Formula & Space group & Case & Method & Result & lab value \\
\hline
CaFCl & #194 & +2% biaxial (11$\bar{2}$0) strain at constant perpendicular cell length & GGA-PBE & lowest zone-center optical phonon frequency (negative if imaginary) -39.61 cm⁻¹; relative permittivity ε$_{r}$ (electronic contribution, averaged over directions) 2.867; directionally averaged long-wavelength refractive index 1.693 & unstrained CaFCl (rorisite, P4/nmm): refractive index 1.635 (at 589 nm, along c) \\
anti-La2O3-type Mg$_{3}$Sb$_{2}$ & - & +1% equibiaxial strain in (11$\bar{2}$0) & MS2 & strain-induced change in total energy 1.230 meV/atom; mean in-plane normal stress in the tension-positive convention 0.765 GPa & - \\
Ag$_{5}$PS$_{4}$Cl$_{2}$ & #38 & +3% axial strain in the [001] direction & HSE06@PBE & calculated smallest direct gap 2.878 eV & - \\
TaW3Si8 & I4/mmm & - & MACE-MPA-0 (machine-learned potential) & heat of formation -0.37 eV/atom & - \\